Calculated properties

With r²SCAN on HSE06 geometries, we obtain for B-site vanadium in BN (No. 216) (0 charge state, spin-1, nearly tetrahedral (T<sub>d</sub>)) a net spin on all the B atoms of 0.14 electrons, a net spin on all the N atoms of 0.09 electrons and a net spin on all the V atoms of 1.76 electrons. Calculations on a complex of an interstitial F atom and Si-site B in 4H-SiC (4H host, S = 1/2 center on the quasi-cubic silicon lattice site, net charge -1, near-C1 geometry) with r²SCAN on HSE06 geometries (remark: this charge is never the stable one) yield a net spin on all the B atoms of 0.01 electrons, a net spin on all the C atoms of 0.76 electrons, a net spin on all the F atoms of 0.08 electrons and a net spin on all the Si atoms of 0.15 electrons.